An Al substitutional on Si (next to 6 Co, 1 Ni and 6 Si) in Co<sub>3</sub>NiSi<sub>4</sub> (space group R3) (25% Al) was studied in r²SCAN, where its cell length a equals 6.228 angstrom, its length of lattice vector c equals 7.775 angstrom, its average bond length at the dopant site (13 nearest neighbors) equals 2.549 angstrom and its atomic volume change ΔΩ/Ω<sub>0</sub> equals 2.285 %. Within PBEsol, Si is found to have a cell length a of 5.432 angstrom, a theoretical density of 2.328 g/cm³, a mean nearest-neighbor separation of 2.352 angstrom and a minimum interatomic distance excluding H atoms of 2.352 angstrom. Measurements on it find a = 5.431 Å (face-centred cubic) and a density of 2329 kg/m³, or 2.329 g/cm³ (diamond cubic, 298 K). An I substitutional on Te (site 2 of 3) in Bi<sub>2</sub>Te<sub>2</sub>Se (space group P2/m) (25% I) was studied in PBE+D3(BJ), where its cell length a equals 7.833 angstrom, its unit-cell edge length b equals 4.242 angstrom, its length of lattice vector c equals 10.19 angstrom, its average bond length at the dopant site (6 nearest neighbors) equals 3.365 angstrom and its atomic volume change ΔΩ/Ω<sub>0</sub> equals 2.568 %. Sb substituting for Se in YSeH (space group P-6m2) (1 in 8) was studied in r²SCAN, where its cell length a equals 3.849 angstrom, its length of lattice vector c equals 3.994 angstrom, its average bond length at the dopant site (12 nearest neighbors) equals 3.020 angstrom and its atomic volume change ΔΩ/Ω<sub>0</sub> equals 2.450 %. TaVWN<sub>3</sub> (space group P-6) was studied in r²SCAN, where its cell length a equals 5.097 angstrom and its length of lattice vector c equals 2.816 angstrom. A Sn substitutional on Ga (next to 1 As and 3 Sb) in Ga<sub>3</sub>AsSb<sub>2</sub> (space group P3m1) (1 in 12) was studied in PBE, where its cell length a equals 4.335 angstrom, its length of lattice vector c equals 10.62 angstrom, its average bond length at the dopant site (4 nearest neighbors) equals 2.789 angstrom and its atomic volume change ΔΩ/Ω<sub>0</sub> equals 3.087 %. Within PBEsol, a Bi substitutional on Sn in SnGe<sub>9</sub>Si<sub>2</sub> (space group P3m1) (1 in 4) is found to have a cell length a of 4.027 angstrom, a length of lattice vector c of 20.02 angstrom, an average bond length at the dopant site (4 nearest neighbors) of 2.702 angstrom and an atomic volume change ΔΩ/Ω<sub>0</sub> of 0.685 %. Within r²SCAN, an As substitutional on Te in Cd<sub>3</sub>Se<sub>2</sub>Te (space group P3m1) (1 in 4) is found to have a cell length a of 4.385 angstrom, a length of lattice vector c of 10.91 angstrom, an average bond length at the dopant site (4 nearest neighbors) of 2.601 angstrom and an atomic volume change ΔΩ/Ω<sub>0</sub> of -2.100 %.